DFT results

Formula; Case; Functional; Remark; Formation energy spread (1σ) over sites at charge -1 [eV]
low-density amorphous InGaZnO₄ (mass density 5.53 g/cm³) containing an F_i defect; Fermi level at the conduction band minimum, against ½F2; DD-PBE0; "a learned potential made the glass; not checked against measurements"; 0.31